First-principles data

crystal; space group; functional; average As-site bond length (first coordination sphere) [Å]
AlBAs2; Cm; PBEsol; 2.173